Compound	Symmetry	System	Theory	Result
In2SiO3	Cmc21	-	r²SCAN+rVV10	crystallographic density D$_{x}$ 4.70 g/cc; formation energy with respect to competing phases 49 meV/atom; cohesive energy E$_{c}$ 5.13 eV atom⁻¹
CuTaF$_{8}$	P-1	-	r²SCAN+rVV10	cell volume per atom 13.1 A^3/atom
Zn$_{4}$SbAsI$_{2}$	I-4	light: lamp, lifetime: 1, gap: HSE06, bands: semilocal	HSE06, with r²SCAN's spin-orbit correction	computed band-gap energy (E$_{g}$) in the PV cell 1.81 eV
AlSn$_{2}$Se$_{5}$F	P2$_{1}$/c	-	r²SCAN+rVV10	cell volume per atom 23.5 A^3/atom
Be$_{2}$As$_{2}$O$_{7}$	P-1	-	r2SCAN	crystallographic density D$_{x}$ 4.86 g/cc; formation energy with respect to competing phases 74 meV/atom; cohesive energy E$_{c}$ 4.85 eV atom⁻¹
Ti2VTeSe4	P1	-	r²SCAN+rVV10	max. atomic moment 2.19 Bohr magnetons; magnetisation μ$_{0M}$ 0.00 T; abs((N_↑ − N_↓)/(N_↑ + N_↓)) at E$_{F}$ 0.00 %; energetic preference for ferromagnetism over the lowest-lying alternative ordering -26 meV per magnetic atom
YCo2Cu	R-3m	-	PBEsol	formation energy per atom -0.17 eV atom⁻¹
hexagonal indium manganite	P6$_{3}$cm	-	r2SCAN	magnetisation with non-collinear order allowed 0.00 T; net magnetic moment per magnetic atom with unconstrained spin directions 0.00 Bohr magnetons